First-principles data

Ba5Sb2OTe (P4/mmm) by r2SCAN -> electron band mass 0.27 m_0
Cs2Li3I5 (C2/m) by optB88-vdW -> electron band mass 0.31 m_0
Hf3PtS7Te (R3m) by PBEsol (remark: doubtful: the gap is so narrow that the bands may be inverted) -> electron band mass 0.53 m_0
Fe3TiSi2 (P-3m1) by SCAN+rVV10 (remark: doubtful) -> electron band mass 2.11 m_0
TaNb2Te6H3 (Cm) by r²SCAN+D3(BJ)+SOC (remark: doubtful) -> electron band mass 0.48 m_0
WMo2STe2Se3 (Cm) by rVV10 (remark: doubtful) -> electron band mass 0.65 m_0
CdSnCl6 (R-3) by HSE06 -> electron band mass 0.50 m_0
Rb2AcLaSe4 (P2/m) by HSE06 (remark: doubtful) -> electron band mass 0.56 m_0
In2Al2AsSb3 (P-4m2) by r2SCAN -> electron band mass 0.05 m_0
Li2ScYSe4 (P2/m) by MGGAC (remark: doubtful) -> electron band mass 0.59 m_0
Ba2Cd2O2SeTe (P3m1) by SOGGA -> electron band mass 0.19 m_0
Rb2KTeH (P4/mmm) by PBEsol -> electron band mass 0.44 m_0
GePb2Te3 (P-3m1) by LDA -> electron band mass 0.11 m_0
LuScGe2O7 (C2) by PBEsol -> electron band mass 0.45 m_0
In2AlGaB2N6 (P1) by PBEsol -> electron band mass 0.34 m_0
MgTlSbCl6 (P312) by PBEsol (remark: doubtful) -> electron band mass 1.12 m_0
Rb3KPo2 (P-4m2) by PBEsol -> electron band mass 0.25 m_0
BaAlSiN3 (P2_1) by HSEsol -> electron band mass 0.51 m_0
Lu2VAsO8 (I-4m2) by LDA+U -> electron band mass 2.11 m_0
MgHgS2 (R3m) by PBEsol -> electron band mass 0.10 m_0
Al5P4As (I-4) by r2SCAN (remark: doubtful) -> electron band mass 0.32 m_0
YInCu2O4 (P-6m2), 2/2 superlattice by PBEsol -> electron band mass 0.59 m_0
MgGa2O3Se (P1) by r2SCAN -> electron band mass 0.27 m_0
KTlI2 (R3m) by LDA -> electron band mass 0.31 m_0
Cd2Zr3O8 (C2/m) by r²SCAN+D3(BJ)-ATM -> electron band mass 0.49 m_0
FrK3Br4 (Cmmm) by r²SCAN+D3(BJ)+SOC -> electron band mass 0.38 m_0
Cd4ZnS3Se2 (Imm2) by r2SCAN -> electron band mass 0.13 m_0
Sr2ZnPAs (P2_1/m) by TASK -> electron band mass 0.65 m_0
Ca2ZnO2Br2 (C2/m) by PBEsol -> electron band mass 0.35 m_0
KTl2InBr4 (P2/m) by PBEsol (remark: doubtful) -> electron band mass 0.31 m_0
InGeCrF6 (P3) by r²SCAN+rVV10 (remark: doubtful) -> electron band mass 1.50 m_0
MgPb2S2Se (Immm) by r²SCAN+rVV10 -> electron band mass 0.24 m_0